Computed values

Crystal & Space group & System & Functional & Result \\
\hline
RuWNbC & P$\bar{6}$m2 & - & SCAN & mean density of states in a window of roughly ±0.2 eV centred on E$_F$ 0.532 states/eV per atom \\
Mo$_3$Ta & Fm$\bar{3}$m & - & r²SCAN & mean density of states in a window of roughly ±0.2 eV centred on E$_F$ 0.469 states/eV per atom; average Fermi velocity 7.221 10⁵ m/s; Drude ħω_p (rms average over x, y and z) 7.434 eV; ρ × λ (directional average) 7.442 10⁻¹⁶ Ω m² \\
NbAsS & Immm & - & PBEsol+SOC & mean density of states in a window of roughly ±0.2 eV centred on E$_F$ 0.812 states/eV per atom \\
GaZr$_4$O$_2$S & P$\bar{6}$m2 & keeping the Zr$_4$GaN$_2$S lattice & GGA-PBEsol & mean density of states in a window of roughly ±0.2 eV centred on E$_F$ 0.841 states/eV per atom \\
MnMoV$_2$ & F$\bar{4}$3m & - & HSE & mean density of states in a window of roughly ±0.2 eV centred on E$_F$ 0.505 states/eV per atom; average Fermi velocity 5.623 10⁵ m/s; Hill-averaged shear modulus G$_H$ 88.10 GPa; Hill-averaged Young's modulus 236.9 GPa; C11 469.0 GPa; C12 146.9 GPa \\
ZnPt$_4$La & Cmmm & - & SCAN+rVV10 & mean density of states in a window of roughly ±0.2 eV centred on E$_F$ 0.388 states/eV per atom \\
CuIr$_2$Mg$_6$ & P$\bar{3}$m1 & - & LDA & mean density of states in a window of roughly ±0.2 eV centred on E$_F$ 0.409 states/eV per atom \\
Al$_2$CuNiCo & P3m1 & - & GGA-PBEsol & mean density of states in a window of roughly ±0.2 eV centred on E$_F$ 0.572 states/eV per atom; Hill-averaged shear modulus G$_H$ 60.83 GPa; Hill-averaged Young's modulus 160.9 GPa; C11 243.2 GPa; C12 126.0 GPa; C13 76.35 GPa \\